Calculated properties

| Compound | Symmetry | Case | Theory | Remark | Result |
|---|---|---|---|---|---|
| HfO2 | Pca21 | N on O's site, on the O site with 3 Hf neighbours at a mean 2.10 Å, net spin 1 μB at charge +2 and 0 μB at charge +1, in a metastable form at charge +2 | HISS | such values missed their lab check | E$_{rel}$ (q = +2, from the q = +1 geometry) 1.49 eV; HR factor, q = +2, starting at the q = +1 geometry 42; accepting-mode phonon energy ħΩ for charge state +2, along the +2/+1 configuration coordinate 31 meV; E$_{rel}$ (q = +1, from the q = +2 geometry) 1.54 eV; HR factor, q = +1, starting at the q = +2 geometry 41; accepting-mode phonon energy ħΩ for charge state +1, along the +2/+1 configuration coordinate 33 meV |
| rutile stannic oxide | P4$_2$/mnm, tetragonal | point defect V$_\text{O}$, net spin 0 μB at charge +2 and 1 μB at charge +1 | HISS | from an extrapolated curve; such values missed their lab check | E$_{rel}$ (q = +1, from the q = +2 geometry) 0.95 eV; HR factor, q = +1, starting at the q = +2 geometry 30 |
| α-Al2O3 | R-3c | interstitial Al, net spin 0 μB at charge +3 and 1 μB at charge +2 | r2SCAN | one charge is never the lowest (negative U); from an extrapolated curve; such values missed their lab check | E$_{rel}$ (q = +2, from the q = +3 geometry) 2.87 eV; HR factor, q = +2, starting at the q = +3 geometry 48 |
| zinc-blende SiGe | F-43m | Ir on Si's site, an ordered alloy, net spin 1 μB at charge 0 and 0 μB at charge -1 | DD-r2SCAN | the same atoms are lower as another defect; the spin is unsure; such values missed their lab check | E$_{rel}$ (q = 0, from the q = -1 geometry) 0.18 eV; HR factor, q = 0, starting at the q = -1 geometry 14; accepting-mode phonon energy ħΩ for charge state 0, along the 0/-1 configuration coordinate 13 meV; E$_{rel}$ (q = -1, from the q = 0 geometry) 0.16 eV; HR factor, q = -1, starting at the q = 0 geometry 13; accepting-mode phonon energy ħΩ for charge state -1, along the 0/-1 configuration coordinate 12 meV |